Calculated properties

With DFT (PBE), we obtain for the (010) surface of Nb₂O₅ [Pmmn] (thickness t = 6.4 Å) an ionization energy of 5.8 eV. Measurements on Nb2O5 (phase not stated) find an ionisation energy of 7.79 eV.

Calculations on the (100) surface of HfO₂ [Pca2₁] (thickness t = 5.2 Å) with DFT (r2SCAN) yield an ionization energy of 7.7 eV.

With hybrid DFT (HSE06), we obtain for a freestanding sheet of Si₃H (H → Cl in the outermost H layer) an ionization energy of 6.3 eV.

With DFT (PBEsol), we obtain for a sheet of Sc2Se2Te (remark: doubtful) an ionization energy of 5.5 eV.

With PBEsol+D3(BJ)+U, we obtain for a freestanding sheet of brucite-type H₂ZnO₂ (4 monolayers) an ionization energy of 4.0 eV.

Calculations on a freestanding sheet of BN with hybrid DFT (HSE06) yield an ionization energy of 6.6 eV.

Calculations on the (112̄0) surface of Mg₃STe₂ [P3m1] (thickness t = 10.9 Å) with DFT (r2SCAN) yield an ionization energy of 6.0 eV.

With DFT (PBEsol), we obtain for the (100) surface of Sr₂CN₂Cl₂ [C2/m] (thickness t = 4.8 Å) an ionization energy of 5.2 eV.

Calculations on the (11-20) surface of InGaBP3 [P3m1] (7.5 Å film) with DFT (r2SCAN) yield an ionization energy of 5.3 eV.

Calculations on Cr substituting for W in a sheet of WSSe (25% Cr) with DFT (PBE) (remark: doubtful) yield an ionization energy of 5.0 eV.

With DFT (PBEsol), we obtain for the (112̄0) surface of YZnPO [R3̄m] (thickness t = 9.6 Å) an ionization energy of 4.2 eV.

Calculations on the (100) surface of ordered PbS₀.₆Se₀.₄ [Imm2] (thickness t = 4.3 Å) with DFT (PBE) yield an ionization energy of 4.7 eV.

With DFT (r2SCAN), we obtain for the (010) surface of YSc₂InAlN₅ [Imm2] (thickness t = 4.6 Å) an ionization energy of 3.9 eV.

With DFT (PBEsol), we obtain for a freestanding sheet of InTe an ionization energy of 5.5 eV.

With PBE0@PBE, we obtain for a sheet of NaGeI3 [P21/m] (2 layers) an ionization energy of 6.8 eV.

Calculations on the (010) surface of wurtzite-derived ZnSiN₂ (thickness t = 6.2 Å) with DFT (PBEsol) yield an ionization energy of 6.1 eV.